DFT results

We ran r2SCAN on Ni3RhSi4 in Pmn21 and found that its bulk modulus K is 189 GPa.

When distrontium stannate (Sr2SnO4) in P42/ncm is calculated with HSE06, with r²SCAN's spin-orbit correction, the calculated band gap energy E_g of the photodiode material is 4.57 eV.

We ran r2SCAN on cubic lutetium sesquioxide and found that its ρ is 9.51 g/cm³, its E_hull (compound itself excluded from the hull) is -601 meV atom⁻¹ and its cohesive energy of the solid is 7.30 eV atom⁻¹. As measured, it has a density of 9.4 g/cm³ (powder).

We ran r²SCAN+rVV10 on the (11-26) TaNb2B6 surface in P6/mmm and found that its WF is 4.35 eV.